Calculated properties

CoGeO2 (Cm) was studied in r²SCAN+rVV10 (remark: not the ground state), where its mean distance from the Co site to its 4 nearest neighbours equals 1.978 Å.